Computed values

Ag2SiSe3 (space group P21/c, monoclinic) (-3.6% uniaxial strain along [010], other dimensions held) was studied in DFT-PBEsol, where its lowest optical phonon at the zone centre (negative if imaginary) equals 24.56 cm⁻¹.
Within PBE0-1/3+SOC, Ba2CaCl6 (space group P-62m, hexagonal) is found to have a bulk modulus of 39 GPa.
Within DFT (r2SCAN), SrCuAgSiSSe3 (space group P1, triclinic) (on the lattice of SrCuAgGeSSe3) is found to have a calculated smallest direct gap of 1.244 eV.
Sr3AsP (space group P3m1, trigonal) was studied in DFT-PBEsol, where its highest zone-centre vibration of the computed cell equals 223.4 cm⁻¹ and its energy of mixing from Sr3P2 and Sr3As2 in the P-3m1 structure equals 3.171 meV/atom.
Within DFT (LDA), InSe (space group R-3m) is found to have a volume of 28.5 Å³ per atom.
Within DFT (r2SCAN), Hf4N (space group Pm-3m, cubic) (-2.25% uniaxial strain along [001], other dimensions held) (remark: without LO-TO splitting) is found to have a highest zone-center phonon frequency of 535 cm⁻¹.
Ba4SeS2Te (space group Pmmm, orthorhombic) (+1.5% uniaxial strain along [001], other dimensions held) was studied in DFT-PBEsol (remark: without LO-TO splitting), where its highest zone-center phonon frequency equals 188 cm⁻¹.
Within TM, ScTi2Zn6 (space group P6/mmm, hexagonal) (on the lattice of ScZr2Zn6) (remark: doubtful: the cell isn't fully relaxed) is found to have a density of states within about 0.2 eV of the Fermi level of 0.806 states/eV per atom.